Computed values

We ran DFT-r2SCAN on AgSbF6 (P-31c) and found that its electric field gradient Vzz at F is 15.9 ×10²¹ V/m² and its EFG asymmetry (F) is 0.09.

We ran r²SCAN+U on tetragonal Sr4Ti3VO12 (I4/mmm) and found that its electric field gradient Vzz at Sr is -0.78 ×10²¹ V/m², its EFG asymmetry (Sr) is 0.18, its size of the Sr NMR quadrupolar coupling CQ is 5.76 MHz, its highest Sr NQR frequency is 0.957 MHz, its electric field gradient Vzz at V is 9.53 ×10²¹ V/m² and its EFG asymmetry (V) is 0.26.